| crystal | space group | method | K0 [GPa] |
|---|---|---|---|
| Co2PtNi | P4/mmm | SevenNet-l3i5 (machine-learned potential) | 226 |